When the reaction Ru(dmbd)(CO)3 → Ru(dmbd)(CO)2* + CO (Ru(dmbd)(CO)3 = tricarbonyl(2,3-dimethylbutadiene)ruthenium) at a full inhibitor layer of bis(dimethylamino)dimethylsilane (bound by SiMe2(NMe2)2 + H* → SiC4H12N* + C2H7N; 0.7 per nm²) on methylated amorphous SiO2 (a model of SiOCH), with 2.8 Si-CH3 and 1.4 OH per nm² (1.45 nm² cell, gas at 10 Pa) is calculated with transition-state theory on ωB97M-V//r2SCAN+rVV10 (remark: not checked against measurements; a spectator ligand has slipped on or left its metal; from a constrained structure, not a true saddle; one patch of a glass that a learned potential made; the constraint may raise the top; the slab may have a lower form; the true top may be higher; with estimated vibrations), the log10 of the site-normalised net rate (s⁻¹) at 150 °C, parallel reactions not considered is -26.5, the log10 of the site-normalised net rate (s⁻¹) at 250 °C, parallel reactions not considered is -21.8 and the log10 of the site-normalised net rate (s⁻¹) at 350 °C, parallel reactions not considered is -18.5. We ran transition-state theory on optB88-vdW//r2SCAN+rVV10 on the reaction Hf(NMe2)4 → C8H23HfN4* + H* (by C-H scission; Hf(NMe2)4 = tetrakis(dimethylamido)hafnium) at a full inhibitor layer of hexanethiol (bound by HexSH → C6H13S* + ½ H2; 6.1 per nm²) on bare W(110) slab (1.48 nm² supercell, gas pressure 10 Pa) (remark: not checked against measurements; from a constrained structure, not a true saddle; the final products' energy is unknown; the inhibitors move aside, over an unknown barrier; with estimated vibrations) and found that its log10 of the site-normalised net rate (s⁻¹) at 150 °C, parallel reactions not considered is -132.6, its log10 of the site-normalised net rate (s⁻¹) at 250 °C, parallel reactions not considered is -108.5 and its log10 of the site-normalised net rate (s⁻¹) at 350 °C, parallel reactions not considered is -92.2. We ran transition-state theory on ωB97M-V//r2SCAN+rVV10 on the reaction O-[C6H11]* + HfCp(NMe2)3 → O-Hf(C5H5)(NMe2)2* + [C6H11]NMe2 (HfCp(NMe2)3 = (cyclopentadienyl)tris(dimethylamido)hafnium) at a full inhibitor layer of 3-hexyne (bound by hexyne + H* → C6H11*; 2.5 per nm²), less one molecule per cell, on amorphous HfO2 with 6.7 OH per nm² (1.19 nm² cell, gas at 10 Pa) (remark: not checked against measurements; an unconfirmed saddle; one patch of a glass that a learned potential made; with estimated vibrations) and found that its log10 of the site-normalised net rate (s⁻¹) at 150 °C, parallel reactions not considered is -7.7, its log10 of the site-normalised net rate (s⁻¹) at 250 °C, parallel reactions not considered is -7.0 and its log10 of the site-normalised net rate (s⁻¹) at 350 °C, parallel reactions not considered is -6.5. When the reaction O-H* + Hf(NO3)4 → O-Hf(NO3)3* + HNO3 on amorphous Ta2O5 film surface with an areal OH density of 4.7/nm² (1.27 nm² supercell, gas pressure 10 Pa) is calculated with transition-state theory on HSE06-D3(BJ)//r2SCAN+rVV10 (remark: r2SCAN+rVV10 missed its lab check on sticking probabilities; one patch of a glass that a learned potential made; the saddle may be that of another motion; the slab has a lower form), the log10 of the site-normalised net rate (s⁻¹) at 150 °C, parallel reactions not considered is -1.9, the log10 of the site-normalised net rate (s⁻¹) at 250 °C, parallel reactions not considered is 1.1, the log10 of the site-normalised net rate (s⁻¹) at 350 °C, parallel reactions not considered is 3.1 and the log10 of the site-normalised net rate (s⁻¹) at 450 °C, parallel reactions not considered is 3.8.